Computed values

compound  space group  method  result
AsGa  P4_2/mnm  r2SCAN+rVV10  ⟨q_Bader⟩(Ga) 0.77 e; ⟨q_Bader⟩(As) -0.77 e
AsCo2Sn  P2_1/c  DFT (r2SCAN)  ⟨q_Bader⟩(Co) -0.07 e; ⟨q_Bader⟩(Sn) 0.41 e; ⟨q_Bader⟩(As) -0.27 e
Cu2FeRh5  I4/mmm  DFT (r2SCAN)  ⟨q_Bader⟩(Fe) 0.79 e; ⟨q_Bader⟩(Rh) -0.23 e; ⟨q_Bader⟩(Cu) 0.18 e
Nb4Pd  C2/m  DFT (r2SCAN)  ⟨q_Bader⟩(Nb) 0.26 e; ⟨q_Bader⟩(Pd) -1.04 e